Simulation summary

When a Bi-for-Te substitution (site 3 of 3) in Nb$_{2}$Hf$_{2}$S$_{5}$Te$_{3}$ [Pm] (1 in 6) is calculated with rev-vdW-DF2, the substitution energy is 1.21 eV.
We ran DFT (LDA) on a neutral vacant Mn site in HMnOCl [Cmc2$_{1}$] (32-atom cell) and found that its net magnetic moment of the simulation cell (spin only) is 5.034 μ_B and its highest spin moment of any atom is 4.773 μ_B.